Simulation summary

When orthorhombic Re3B (space group Cmcm) (P = 10 GPa) is calculated with DFT (PBEsol), the theoretical bandgap is 0.00 eV. As measured, Re3B (Cmcm) at ambient pressure has a band gap of 0 eV (a metal, no gap).

We ran DFT (LDA) on rhombohedral NbTi3C4 (space group R-3m) (under biaxial strain of -2% in the (0001) plane) and found that its out-of-plane strain ε⊥ for the (0001) orientation is 1.265 %.

We ran MACE-MPA-0 (machine-learned potential) on CuZr (space group Cm) (+2.4% biaxial strain in the (100) plane) and found that its average volume per atom is 18.0 Å³ per atom.

When monoclinic Pt2NiCd (space group C2/m) (under biaxial strain of +0.5% in the (010) plane) is calculated with DFT (LDA), the a-axis lattice constant is 9.102 angstrom, the lattice constant b is 2.756 angstrom, the c is 4.739 angstrom, the volumetric mass density is 16.04 g/cm3, the average nearest-neighbor distance is 2.661 angstrom and the shortest Pt nearest-neighbour distance is 2.635 angstrom.

When rock-salt NaBr (space group Fm-3m) (-1.2% biaxial strain in the (001) plane) is calculated with DFT (PBEsol), the min. optical phonon freq. at Γ (imag. as negative) is 128.7 cm-1, the mean clamped-ion dielectric constant is 2.959, the n_avg (long-wavelength limit, mean over directions) is 1.720 and the Δn (ne − no) is 0.000. In the lab, unstrained NaBr (B1, Fm-3m) shows a refractive index of 1.6412 (at 589 nm). In the lab, unstrained NaBr (Fm-3m) shows an electronic permittivity of 2.6 (table mostly at 300 K).

We ran GW (G₀W₀@PBE) on tetragonal ordered InCl0.5Br0.5 (space group P4/mmm) and found that its theoretical bandgap is 2.02 eV.

When trigonal Ti4Al2CN (space group P-3m1) (under biaxial strain of +0.75% in the (0001) plane) is calculated with DFT (PBEsol), the average volume per atom is 13.4 Å³ per atom.

We ran DFT (PBE) on orthorhombic ordered GaAs0.2Sb0.8 (space group Imm2) and found that its average volume per atom is 28.7 Å³ per atom.

We ran hybrid DFT (HSE06) on rhombohedral ordered Mg0.6Zn0.4O (space group R-3m) (P = 8 GPa) and found that its theoretical bandgap is 4.31 eV.

When tetragonal ordered Sc0.5Al0.5N (space group P4/mmm) is calculated with DFT (PBEsol), the average volume per atom is 9.9 Å³ per atom.

When monoclinic ordered ReS0.75SeTe0.25 (space group Cm) is calculated with PBE+D3(BJ), the average volume per atom is 19.3 Å³ per atom.

We ran DFT (LDA) on Cu2MnSn (space group Cmcm) (-2.25% biaxial strain in the (100) plane, other dimensions held) and found that its mean density of states in a window of roughly ±0.2 eV centred on EF is 0.477 states/eV per atom, its spin polarization near the Fermi level is -25.39 % and its largest local magnetic moment (spin contribution) is 3.719 μ_B. In the lab, unstrained Cu2MnSn (Heusler, Fm-3m) shows an ordered moment of 4.1 μB (for Mn).

When cubic Al3Cu (space group Pm-3m) is calculated with DFT (r2SCAN), the average volume per atom is 14.7 Å³ per atom.

We ran rSCAN on rhombohedral B2NP (space group R3m) and found that its theoretical smallest direct gap is 1.536 eV.

We ran hybrid DFT (HSE06) on SrPbTi2O6 (space group Imm2) (+3% uniaxial strain along [001]) and found that its theoretical bandgap is 3.67 eV. When Pb0.5Sr0.5TiO3 (alloy) is measured, the optical gap is 3.55 eV (film).

When monoclinic AgNiSi2O6 (space group C2/c) is calculated with PBE+U, the net magnetic moment μ is 0.00 μ_B/atom.